Calculated properties

crystal, functional, remark, result
aqueous equilibrium [TeF5]⁻ + F⁻ ⇌ [TeF6]²⁻, LC-ωPBE-D3(BJ)/SMD//B3LYP-D4 with no outer waters, the same calculation in ωB97M-V/SMD missed its lab check; the method's mean absolute error on like measurements is 8.8 log units, log10 of the stability constant at 25 °C -6.4
the gas-phase reaction Ta(NtBu)H(NMe2)2 → Ta(NtBu)(NMe2) + HNMe2, CCSD(T)//PBE0-D3(BJ), not checked against measurements; the saddle lies below the separated products, ΔH‡_298K for a single step 232.2 kJ mol⁻¹